Calculated properties

According to rVV10, a nanosheet of SbGaTe3 [P2_1/m, No. 11] (N = 2 layers) has an E_vac − E_VBM of 4.90 eV.

According to PBEsol, a (10-10)-oriented YPd2Sn surface [P6_3/mmc, No. 194] (slab thickness = 7.8 Å) has a density of states N(E) averaged over approximately E_F ± 0.2 eV of 0.703 states/eV per atom.

At the HSE06 level, Sc3RhGa3Si2 [P-62m, No. 189] (remark: doubtful: it includes the strain energy of another functional's geometry) shows a heat of formation of -0.90 eV per atom.

At the LDA level, the Cd_Ga defect (site 1 of 2) in AgAuGa2Se4 [I-4, No. 82] (substituted fraction x = 1/10) (remark: doubtful: it includes the strain energy of another functional's geometry) shows a substitution energy E_sub of 0.81 eV.

At the r2SCAN+rVV10 level, Cu substituting for Ni (site 2 of 3) in Y2Ni4ZnAs3 [C222] (1 in 12) shows a density of states N(E) averaged over approximately E_F ± 0.4 eV of 0.483 states/eV per atom.

According to HSE06, a neutral W vacancy (next to 3 Hf, 12 V and 1 W) in HfV8W3 [P3m1] (36-atom cell, from the pure elements) (remark: doubtful: it includes the strain energy of another functional's geometry) has a formation energy E_f of 6.70 eV.

At the PET-OMAD-S (machine-learned potential) level, a vanadium-on-tantalum substitution (15-fold site) in Ta4Cr3 [Cmmm, No. 65] (substituted fraction x = 1/16) shows a substitution energy E_sub of 0.49 eV.

According to SevenNet-l3i5 (machine-learned potential), Rh6NiAl5 [Cmmm, No. 65] has a wavenumber of the lowest-lying optical phonon at the Brillouin zone centre (negative if imaginary) of 97.92 cm⁻¹.

At the r²SCAN level, ZrMoN2 [Pnma] shows a lattice constant a of 5.517 Å, a unit cell dimension b of 3.050 Å and a cell parameter along the c axis of 10.47 Å.

At the r²SCAN level, the neutral Ba_i defect in Ba2Pd6SiP [R-3m, No. 166] (30-atom supercell, elemental reference states) shows a formation energy E_f of 3.12 eV.

At the HSE06 level, a (100)-oriented BaPdGeSi2 surface [I4mm, No. 107] (slab thickness = 8.8 Å) shows a calculated bandgap energy of 0.00 eV.

At the HSE06 level, the I_Se defect in Cu2CdSiS2Se2 [Fmm2, No. 42] (substituted fraction x = 1/8) shows a calculated width of the largest electronic gap close to E_F of 1.571 eV and a calculated E_gap (HOMO-LUMO) of 0.000 eV.

According to r2SCAN-L, P substituting for Sb in Li3SbS4 [I-42m] (1 in 8) (remark: doubtful: it includes the strain energy of another functional's geometry) has a substitution energy E_sub of -0.56 eV.

At the HSE06 level, the (110) surface of PtZnIn [F-43m] (10.9 Å film) (remark: doubtful: it includes the strain energy of another functional's geometry) shows a surface formation energy of 0.94 J/m2.

At the PBEsol level, the In_Ge defect in CaNiGe [P4/nmm, No. 129] (substituted fraction x = 1/8) shows a substitution energy E_sub of 0.83 eV.

At the r²SCAN level, Fe13Ge3 [Pm-3m, No. 221] shows a density of states N(E) averaged over approximately E_F ± 0.4 eV of 0.642 states/eV per atom, a spin polarization P close to the Fermi level of -44.18 % and a largest local spin magnetic moment μ_spin of 2.875 μ_B.